First-principles data

| Crystal | Space group | System | Functional | Remark | Result |
|---|---|---|---|---|---|
| YAlSi | - | (110) film, about 7 Å thick (on the ordered crystal's own axes) | HSE06 | - | density of states within about 0.2 eV of the Fermi energy 0.354 states/eV per atom |
| Fe₃Mg₂P | R3̄m | In replacing Mg, 25% In-doped | r²SCAN | not the ground state | density of states within about 0.4 eV of the Fermi energy 0.604 states/eV per atom; spin polarization P close to the Fermi level -32.64 %; net spin magnetization integrated over the cell 11.45 μB; maximum spin magnetic moment on a single atom 2.097 μB |
| Ni₇Pt₂Ca₃ | R3̄m | neutral vacant Ni site (7-fold site), simulation box of 36 atoms | HSE06 | - | density of states within about 0.4 eV of the Fermi energy 0.287 states/eV per atom; spin polarization P close to the Fermi level -17.42 %; net spin magnetization integrated over the cell 9.998 μB; maximum spin magnetic moment on a single atom 0.840 μB |
| IrTiGe (001) | Pnma | t_film = 11.0 Å | PBEsol | - | density of states within about 0.2 eV of the Fermi energy 0.826 states/eV per atom |